First-principles data

Task: estimate the GAM result for a neutral antimony monovacancy (V_Sb) (5-fold site) in a sheet of BiSb2GaSe6 (supercell of 20 atoms) (remark: doubtful).
Answer: electron affinity (EA) 5.07 eV

Q: What does vdW-DF3-opt1 give for the (110) surface of PbSn2SSe2 (I4/mmm) (14.8 Å film)?
A: The electron affinity (EA) is 3.98 eV.

Task: estimate the DFT-r2SCAN result for the (11-20) CuMgAs surface (P3m1) (film 4.1 angstroms in thickness).
Answer: electron affinity (EA) 3.91 eV

Task: estimate the DFT-HSE06 result for the (001) CoAsTe surface (P2_13) (film 11.8 angstroms in thickness).
Answer: electron affinity (EA) 4.37 eV

Task: estimate the DFT (LDA) result for the (11-20) AlInPSb surface (R3m) (film 8.4 angstroms in thickness).
Answer: electron affinity (EA) 4.14 eV

Task: estimate the DFT-HSE06 result for the (100) SnCd4S5 surface (I4/mmm) (film 7.7 angstroms in thickness).
Answer: electron affinity (EA) 4.21 eV

Q: What does DFT-PBEsol give for the (100) surface of Tl2ZnF4 (I4/mmm) (8.2 Å film)?
A: The electron affinity (EA) is 2.45 eV.

Q: What does HSE03 give for the (0001) CoMgO3 surface (R-3) (film 13.5 angstroms in thickness)?
A: The electron affinity (EA) is 7.58 eV.

Task: estimate the MS1 result for a sheet of MgCd2Cl6.
Answer: electron affinity (EA) 3.38 eV

Q: What does rMS-RPBEl give for the (110) Zn2Pd3O8 surface (C2/m) (film 10.0 angstroms in thickness)?
A: The electron affinity (EA) is 5.71 eV.

Task: estimate the DFT-HSE06 result for the (110) Zn2SeTe surface (I-42d) (film 18.6 angstroms in thickness).
Answer: electron affinity (EA) 3.53 eV

Q: What does vdW-DF3-opt1 give for the (100) Cu2SiTe3 surface (Imm2) (film 4.2 angstroms in thickness)?
A: The electron affinity (EA) is 4.02 eV.